{"formula": "SrAl2C2", "sg": "Pnma, #62", "case": "(001)-oriented surface", "xc": "r2SCAN", "surface energy [J/m2]": 1.07}
{"formula": "monoclinic CuO", "sg": "C2/c", "case": "(10-1) surface", "xc": "r2SCAN+U+rVV10", "surface energy [J/m2]": 1.65}
{"formula": "YSc3C3", "sg": "R3c, #161", "case": "(11-20)-oriented surface", "xc": "r2SCAN", "remark": "may be polar", "surface energy [J/m2]": 1.80}
{"formula": "RhZnP", "sg": "Pnma", "case": "(101) surface", "xc": "r2SCAN", "surface energy [J/m2]": 0.79}